{"compound": "PtMoTi2", "space_group": "Fm-3m", "system": "lattice parameters set to Hf2MoPt values", "method": "PBEsol", "density of states within about 0.2 eV of the Fermi level [states/eV per atom]": 0.490, "mean Fermi velocity [10⁵ m/s]": 3.053}
{"compound": "Ti3Al5", "space_group": "Cmmm", "method": "LDA", "density of states within about 0.2 eV of the Fermi level [states/eV per atom]": 0.689}
{"compound": "Cd5Pt", "space_group": "P-62m", "method": "LDA+SOC", "density of states within about 0.2 eV of the Fermi level [states/eV per atom]": 0.297}
{"compound": "BiCuO4", "space_group": "Cmmm", "system": "+0.5% biaxial strain in the (001) plane", "method": "PBEsol", "density of states within about 0.2 eV of the Fermi level [states/eV per atom]": 0.389, "energy relative to the unstrained cell [meV/atom]": 0.423, "mean in-plane stress, positive in tension [GPa]": 1.127}